Computed values

## cubic Tl<sub>3</sub>U<sub>4</sub>O<sub>12</sub> (space group Im-3m)
r2SCAN meta-GGA results
density ρ: 9.27 g/cm3
energy above the convex hull of competing phases: 19 meV atom⁻¹
cohesive energy E<sub>c</sub>: 6.13 eV/atom
Fermi-level density of states: 0.84 per eV per atom

## monoclinic Li<sub>6</sub>Mn<sub>5</sub>O<sub>12</sub> (space group C2/m)
r²SCAN+U results
density ρ: 3.85 g/cm3

## Li2BeGeO4 (space group I-42m)
r2SCAN meta-GGA results
density ρ: 3.62 g/cm3
energy above the convex hull of competing phases: 33 meV atom⁻¹
cohesive energy E<sub>c</sub>: 5.09 eV/atom

## monoclinic MnV<sub>3</sub>(OH)<sub>12</sub> (space group Pc)
r²SCAN+U+rVV10 results
density ρ: 2.97 g/cm3
energy above the convex hull of competing phases: 37 meV atom⁻¹

## N2IO6Br (space group P1)
rev-vdW-DF2 results
density ρ: 3.08 g/cm3

## glaserite-type K<sub>3</sub>ScV<sub>2</sub>O<sub>8</sub>
r²SCAN+rVV10 results
density ρ: 3.12 g/cm3
energy above the convex hull of competing phases: -34 meV atom⁻¹
cohesive energy E<sub>c</sub>: 5.65 eV/atom

## trigonal SrFe<sub>4</sub>O<sub>7</sub> (space group P312)
r2SCAN meta-GGA results
density ρ: 4.59 g/cm3
energy above the convex hull of competing phases: 16 meV atom⁻¹
cohesive energy E<sub>c</sub>: 5.30 eV/atom

## orthorhombic NpPt<sub>2</sub>Ge<sub>2</sub> (space group Cmce)
r2SCAN meta-GGA results
density ρ: 13.56 g/cm3
energy above the convex hull of competing phases: 14 meV atom⁻¹
cohesive energy E<sub>c</sub>: 5.55 eV/atom
Fermi-level density of states: 0.47 per eV per atom

## monoclinic Be<sub>3</sub>H<sub>4</sub>F<sub>2</sub> (space group C2)
r2SCAN meta-GGA results
density ρ: 1.44 g/cm3
energy above the convex hull of competing phases: 42 meV atom⁻¹
cohesive energy E<sub>c</sub>: 3.69 eV/atom

## monoclinic ZnMn<sub>3</sub>O<sub>2</sub>Cl<sub>4</sub> (space group C2)
r²SCAN+U+rVV10 results
density ρ: 3.80 g/cm3

## Dy2PtAu3In2 (space group P-4m2)
DFT (PBE) results
density ρ: 13.24 g/cm3
energy above the convex hull of competing phases: 30 meV atom⁻¹
Fermi-level density of states: 0.50 per eV per atom

## hexagonal GdIr<sub>3</sub>B<sub>2</sub> (space group P6/mmm)
r2SCAN meta-GGA results
density ρ: 15.62 g/cm3
cohesive energy E<sub>c</sub>: 7.03 eV/atom
Fermi-level density of states: 0.14 per eV per atom

## tetragonal AcNbO<sub>4</sub> (space group I4<sub>1</sub>/a)
r2SCAN meta-GGA results
density ρ: 6.94 g/cm3
cohesive energy E<sub>c</sub>: 6.98 eV/atom

## orthorhombic KGaH<sub>2</sub> (space group Cmcm)
r2SCAN meta-GGA results
density ρ: 2.56 g/cm3
energy above the convex hull of competing phases: -49 meV atom⁻¹
cohesive energy E<sub>c</sub>: 2.40 eV/atom

## elpasolite cesium silver indium chloride
DFT (PBE) results
density ρ: 3.84 g/cm3
energy above the convex hull of competing phases: -4 meV atom⁻¹
cohesive energy E<sub>c</sub>: 2.91 eV/atom

## Li3Cu3V2O8 (space group Pm)
r2SCAN meta-GGA results
density ρ: 4.16 g/cm3
cohesive energy E<sub>c</sub>: 4.98 eV/atom

## trigonal Ta<sub>3</sub>GaC<sub>2</sub> (space group P-3m1)
r2SCAN meta-GGA results
density ρ: 13.31 g/cm3
cohesive energy E<sub>c</sub>: 7.54 eV/atom
Fermi-level density of states: 0.23 per eV per atom

## orthorhombic PbMn<sub>2</sub>O<sub>4</sub> (space group Ama2)
r²SCAN+U results
density ρ: 7.20 g/cm3
energy above the convex hull of competing phases: 64 meV atom⁻¹

## orthorhombic CdIrTe<sub>2</sub>Cl (space group Pca2<sub>1</sub>)
r²SCAN+rVV10 results
density ρ: 8.32 g/cm3
cohesive energy E<sub>c</sub>: 3.65 eV/atom

## monoclinic CuAsF<sub>5</sub> (space group P2<sub>1</sub>)
r2SCAN meta-GGA results
density ρ: 3.87 g/cm3
energy above the convex hull of competing phases: 22 meV atom⁻¹
cohesive energy E<sub>c</sub>: 3.66 eV/atom

## L12 MnZn3 (space group Pm-3m)
r2SCAN meta-GGA results
density ρ: 7.54 g/cm3
energy above the convex hull of competing phases: -25 meV atom⁻¹
cohesive energy E<sub>c</sub>: 2.01 eV/atom
Fermi-level density of states: 0.37 per eV per atom

## cubic Mn<sub>3</sub>CoC (space group Pm-3m)
r2SCAN meta-GGA results
density ρ: 6.58 g/cm3
cohesive energy E<sub>c</sub>: 4.38 eV/atom
Fermi-level density of states: 0.85 per eV per atom

## rhombohedral RbLuS<sub>2</sub> (space group R-3m)
r²SCAN+rVV10 results
density ρ: 5.24 g/cm3
energy above the convex hull of competing phases: -209 meV atom⁻¹
cohesive energy E<sub>c</sub>: 5.02 eV/atom

## EuGa2 (space group I41/amd)
DFT (PBE) results
density ρ: 6.81 g/cm3
energy above the convex hull of competing phases: 29 meV atom⁻¹
cohesive energy E<sub>c</sub>: 2.94 eV/atom
Fermi-level density of states: 1.02 per eV per atom